DFT results

Crystal & Space group & Theory & Formation energy from the elements [eV atom⁻¹] \\
\hline
rhombohedral Ga3InBSb5 & R3m & r2SCAN+SOC & 0.01 \\